DFT results

## amorphous Si3N4 with surface NH2 (4.3 nm⁻²) and NH (4.3 nm⁻²), band of the antisymmetric Si-N stretch of N bonded to Hf and three Si (the higher in wavenumber of 2 such; 2 modes per cell) at the reacting site after the step N-H* + HfCl4 → N-HfCl3* + HCl, slab model with a cell area of 1.2 nm²
PBEsol results
remark: one small patch, and a learned potential made the glass; the product may have lower forms
average interatomic distance in the bonds that stretch: 1.780 Å

## α-cristobalite SiO2(101) surface with 4.9 single silanol groups per nm², band of the antisymmetric N-H stretch of weakly hydrogen-bonded NH2 bonded to N (one mode per cell) at the reacting site after the step O-MoCl4* + N2H4 → O-MoCl3(NHNH2)* + HCl (earlier: MoCl5 binds at O-H and loses Cl as HCl), slab model with a cell area of 1.6 nm²
r2SCAN+rVV10 results
remark: the product may have lower forms
average interatomic distance in the bonds that stretch: 1.012 Å
Cartesian spring constant between the bonded atoms along the internuclear axis: 41.9 eV/Å²
H···O hydrogen bond distance: 2.39 Å

## bare (0001)-oriented Ru, band of the antisymmetric Mo-Cl stretch of Cl bonded to Mo and Ru (one mode per cell) at the reacting site after the step MoCl4* → MoCl3* + Cl* (earlier: MoCl5 dissociates at its bond to Cl), slab model with a cell area of 1.0 nm²
PBEsol results
remark: the product may have lower forms
average interatomic distance in the bonds that stretch: 2.354 Å

## hydroxylated α-Al2O3(0001), with 15.3 bridging OH per nm², band of the C-O stretch of CO bonded to Ru (the lower in wavenumber of 2 such; one mode per cell) at the reacting site after the step Ru(chd)(CO)3 → Ru(chd)(CO)2* + CO (chd = 1,3-cyclohexadiene), 1.4 nm² cell
PBEsol results
remark: the product may have lower forms
average interatomic distance in the bonds that stretch: 1.167 Å